DFT results

Crystal  Space group  Case  Method  Result
Sr2Bi2O2Te3  C2/m  at 600 K  r2SCAN+rVV10  lattice thermal conductivity 0.82 W m⁻¹ K⁻¹; κL (isotopically pure) 0.82 W m⁻¹ K⁻¹; lattice contribution to the thermal conductivity with 100 nm grains 0.73 W m⁻¹ K⁻¹; thermal diffusivity due to phonons 0.56 mm²/s; ρc_v 1.46 MJ/(m³ K); heat-capacity-weighted anharmonic phonon linewidth as a percentage of frequency 4.5
BaSb  P-62m  -  HSE06 + SOC  undoped Seebeck coefficient at room temperature in the density-of-states scattering model -493 μV/K; undoped Seebeck coefficient at 600 K in the density-of-states scattering model -271 μV/K; undoped Seebeck coefficient at 900 K in the density-of-states scattering model -207 μV/K